[TPSS] ScGe2SbS5, nanosheet, in-plane strain: +2%, biaxial (remark: doubtful): electron affinity (EA) = 5.74 eV